{"formula": "SiO2/Si(110)", "case": "Si dangling bond (backed by two O and one Si) (charge +1; 1.0 Å into the amorphous SiO2 from the interface; nearest its centre are Si at 0.0 Å, O at 1.6 Å and O at 1.6 Å) in a stack", "xc": "PBEsol on HSE06 geometries", "remark": "atoms' shifts narrowly missed their lab check; one small model of the interface", "defect-induced Si 2p core-level binding-energy shift without final-state effects, for an individual atom 3.9 Å from the defect centre [eV]": 0.48, "defect-induced O 1s core-level binding-energy shift without final-state effects, for an individual atom 3.9 Å from the defect centre [eV]": 0.41, "defect-induced O 1s XPS binding energy shift in the initial-state approximation for the one atom of the lower-valued of 2 types located 4.1 Å from the center of the defect [eV]": 0.31, "defect-induced initial-state O 1s binding-energy shift for one atom 4.1 Å from the defect center (higher-valued of 2 site types at that distance) [eV]": 0.59}
{"formula": "HfO2/SiO2 (IL)/Si(110)", "case": "Si dangling bond (backed by three Si, a centre of the Pb family) (charge 0; spin moment 1 μB; 0.9 Å into the Si from the Si/SiO2 interface at the channel's upper face; nearest its centre are Si at 0.0 Å, Si at 2.3 Å and Si at 2.3 Å) in a stack", "xc": "PBEsol on HSE06 geometries", "remark": "atoms' shifts narrowly missed their lab check; one small model of the interface", "defect-induced Si 2p core-level binding energy shift (initial-state approximation, mean of 2 atoms at 3.9 Å from the defect centre) [eV]": -0.02, "defect-induced O 1s core-level binding-energy shift without final-state effects, for an individual atom 4.0 Å from the defect centre [eV]": 0.02}
{"formula": "SiO2 on polar 4H-SiC surfaces", "case": "O vacancy (charge -1; spin moment 1 μB; 1.7 Å into the amorphous SiO2 from the interface at the C face (000-1) of 4H-SiC; nearest its centre are Si at 1.8 Å, O at 2.0 Å and O at 2.5 Å) in a stack", "xc": "PBEsol on HSE06 geometries", "remark": "atoms' shifts narrowly missed their lab check; one small model of the interface", "defect-induced Si 2p core-level binding-energy shift without final-state effects, for an individual atom 1.8 Å from the defect centre [eV]": -0.82, "defect-induced O 1s core-level binding-energy shift without final-state effects, for an individual atom 2.0 Å from the defect centre [eV]": 0.17, "defect-induced O 1s core-level binding-energy shift without final-state effects, for an individual atom 2.5 Å from the defect centre [eV]": -0.30, "defect-induced Si 2p core-level binding-energy shift without final-state effects, for an individual atom 2.6 Å from the defect centre [eV]": -0.59, "defect-induced C 1s core-level binding-energy shift without final-state effects, for an individual atom 2.8 Å from the defect centre [eV]": -0.09, "defect-induced O 1s core-level binding-energy shift without final-state effects, for an individual atom 2.9 Å from the defect centre [eV]": -0.59}